When *HCOOH → *CHOH + *O on CH2CHCH2*-precovered Mo(321), 2.7 CH2CHCH2* nm⁻² (1.11 nm² of surface per periodic cell) is calculated with rev-vdW-DF2 (remark: this method missed its lab check on clean surfaces' barriers; any barrier to entering the layer is left out), the transition-state energy relative to the gas-phase reactant is -1.42 eV.